DFT results

## Zr2Nb3C2N3 [R3m, rhombohedral], pressurized to 3 GPa
r2SCAN meta-GGA results
ΔV/V: -1.052 %

## ordered Si0.5Ge0.5 [P3m1, trigonal], pressurized to 1 GPa
DFT (PBEsol) results
ΔV/V: -1.179 %

## La2MoN2O2 [P-6m2, hexagonal], pressurized to 10 GPa
DFT (PBEsol) results
ΔV/V: -5.361 %

## ordered Si1.5Ge0.5C [P3m1, trigonal], pressurized to 1.5 GPa
rev-vdW-DF2 results
ΔV/V: -2.036 %

## NaLi2CuTiSe4 [P-42m, tetragonal], pressurized to 2 GPa
DFT (PBE) results
ΔV/V: -6.380 %

## Ba2TiNbO6 [P4/mmm], at 5 GPa
DFT (PBEsol) results
ΔV/V: -2.569 %

## La2ScAlO6 [P4/mmm, tetragonal], pressurized to 2 GPa
DFT (PBE) results
ΔV/V: -1.118 %

## Sn3Ge2C9 [R3m, rhombohedral], pressurized to 1 GPa
rev-vdW-DF2 results
ΔV/V: -0.899 %

## Mn2NiAuSb2 [R3m, rhombohedral], pressurized to 4 GPa
DFT (PBEsol) results
ΔV/V: -3.427 %

## ordered Mg0.5Cd0.5SnO3 [R3, rhombohedral], pressurized to 4 GPa
DFT (PBE) results
ΔV/V: -2.894 %

## arsenic(V) fluoride [I4/m, tetragonal], pressurized to 1.5 GPa
PBE+D3(BJ) results
ΔV/V: -8.886 %

## t-elemental selenium, pressurized to 4.5 GPa
PBE+D3(BJ) results
ΔV/V: -11.33 %